First-principles data

Compound; Symmetry; Case; Method; Remark; Result
HfSiO; P4/nmm; Se substituting for O, 1 in 8; PBE; -; mean density of states in a window of roughly ±0.4 eV centred on EF 0.235 states/eV per atom
γ-YDS(010) slab; -; 16.2 Å film; rev-vdW-DF2; -; VBM depth below vacuum 6.79 eV
InGaS2; P3m1; two-dimensional crystal, 3 layers; r2SCAN+D3(BJ); doubtful; E_vac − E_CBM 4.21 eV
NaAgO(110) slab; F-43m; 6.0 Å film; PBE+D3(BJ); doubtful: it includes the strain energy of another functional's geometry; specific surface energy 0.60 J/m²
orthorhombic CsPbBr3; Pnma; (010) surface, 9.1 Å film; PBEsol; -; specific surface energy 0.18 J/m²
beta-AlNi(110) slab; -; 10.2 Å film; r2SCAN; doubtful: it includes the strain energy of another functional's geometry; specific surface energy 1.78 J/m²
Ag3Zn; Pm-3m; neutral Zn vacancy defect (Vac_Zn), 32-atom cell, Ag-rich; revPBE+D3(BJ); doubtful: it includes the strain energy of another functional's geometry; formation energy 1.40 eV
Li2AgSn(110) slab; Fm-3m; 6.7 Å film; MACE-MPA-0 (machine-learned potential); -; specific surface energy 0.59 J/m²
Mo4Se5S3; Cm; two-dimensional crystal, 1 layer; LDA; doubtful; E_vac − E_CBM 4.30 eV
InAlNSb(11-20) slab; R3m; 7.9 Å film; PET-OMAD-S (machine-learned potential); -; specific surface energy 0.33 J/m²
Hf2CSn MAX phase; -; neutral N interstitial (N_i), 32-atom cell; PBEsol; -; largest displacement of a host atom 0.438 Å
BaSrHfZrO6; P4/mmm; Sb substituting for Zr, 1 in 4; PBE; -; "calculated maximum bandgap in the neighbourhood of the Fermi energy 2.311 eV; calculated E_gap (HOMO-LUMO) 0.000 eV"
CuAlNCl; P3m1; -; PBE; -; "shear modulus (VRH average) 39.75 GPa; Hill Young's modulus EH 106.2 GPa; elastic tensor component C11 204.2 GPa; elastic tensor component C12 80.32 GPa; elastic tensor component C13 51.15 GPa"
HfSnS2Se2; P2/m; two-dimensional crystal, 3 layers; r2SCAN+rVV10; doubtful; mean density of states in a window of roughly ±0.2 eV centred on EF 0.072 states/eV per atom
NaMoSO(11-20) slab; R3m; 7.6 Å film; optB86b-vdW; -; work function φ 2.89 eV
lanthanum oxytelluride(101) slab; I4/mmm; 3.9 Å film; HSE06; -; VBM depth below vacuum 3.85 eV
NbMo; -; slab cut parallel to the (010) plane, about 9 Å thick ({110} on the underlying cubic axes), with Ti for the outermost Mo; PBEsol; -; mean density of states in a window of roughly ±0.2 eV centred on EF 1.421 states/eV per atom
SnGeSiN4; Cc; -; LDA; doubtful: it includes the strain energy of another functional's geometry; E_f -0.47 eV per atom
GaAlO3(0001) slab; R-3; 8.9 Å film; WC; -; E_vac − E_CBM 3.20 eV
Cd3S2Te; P-3m1; (11-20) surface, 4.0 Å film; r2SCAN; -; E_vac − E_CBM 3.68 eV
InAlN2; Pna21; (010) surface, 13.3 Å film; PBEsol; -; VBM depth below vacuum 5.62 eV
WTaS2Se2; P-6m2; neutral Se vacancy defect (Vac_Se), 24-atom cell; PBE+D3(BJ); -; "average outward breathing displacement of the defect's nearest neighbours -0.101 Å; largest displacement of a host atom 0.133 Å"
KNaPd4O6; R3m; -; SCAN; doubtful: it includes the strain energy of another functional's geometry; mixing energy relative to KPd2O3 and NaPd2O3 in the R-3m structure 14.40 meV per atom
Mg5S3Se2(010) slab; Cm; 4.1 Å film; HSE06; -; calculated bandgap energy 4.34 eV
Bi2Sb2STe5; Pm; -; MACE-MPA-0+D3(BJ) (machine-learned potential); -; K0 33 GPa
HZO; P2_1/m; N replacing O (N_O) (site 4 of 4), 12.5% N; PBEsol; -; "a 6.401 Å; lattice parameter b 3.434 Å; c 6.322 Å; ⟨d⟩ from the doped site to its 2 NNs 2.144 Å; volumetric strain based on volume per atom 2.199 %"
α-platinum(IV) oxide; P-3m1; two-dimensional crystal, 3 layers; SevenNet-l3i5+D3(BJ) (machine-learned potential); -; energy of cleavage 0.71 J/m²
InGaSSe; R3m; sheet, 2 layers; rSCAN; doubtful; VBM depth below vacuum 6.52 eV
Sc2InAlN4(11-20) slab; P3m1; 3.5 Å film; PET-OMAD-S+D3(BJ) (machine-learned potential); -; specific surface energy 1.77 J/m²
SnWO5; Cm; In replacing Sn (In_Sn) (site 2 of 3), 1 in 6; HSE06; -; "calculated E_gap (HOMO-LUMO) 2.009 eV; total spin moment per cell 1 Bohr magnetons; maximum site-projected spin moment 0.856 Bohr magnetons"
hcp La; P63/mmc; (0001) surface, 15.2 Å film; r2SCAN+D3(BJ); doubtful: the average over energy may be far from the value at the Fermi level itself, and can even change the other way; mean density of states in a window of roughly ±0.2 eV centred on EF 2.328 states/eV per atom
Mg4ZnO5; R-3m; neutral O vacancy defect (Vac_O) (site 3 of 3), 40-atom cell, from the pure elements; PBEsol; -; formation energy 5.35 eV